DFT results

[r²SCAN+rVV10] Cs2Te2 (Pbam): Δa/a (%) per 1% ΔV/V = 0.41, percent change in lattice parameter b per 1% change in volume = 0.32, per cent change in c-axis length for a unit-cell volume change of 1 per cent = 0.27
[r2SCAN meta-GGA] α-Bi2O3 (P21/c): Δa/a (%) per 1% ΔV/V = 0.07, percent change in lattice parameter b per 1% change in volume = 0.68, per cent change in c-axis length for a unit-cell volume change of 1 per cent = 0.28
[r2SCAN meta-GGA] Sr3Si2B6O16 (P-1): Δa/a (%) per 1% ΔV/V = 0.24, percent change in lattice parameter b per 1% change in volume = 0.50, per cent change in c-axis length for a unit-cell volume change of 1 per cent = 0.23
[r2SCAN meta-GGA] Al2 C2 Ca1 (P-3m1): Δa/a (%) per 1% ΔV/V = 0.30, per cent change in c-axis length for a unit-cell volume change of 1 per cent = 0.39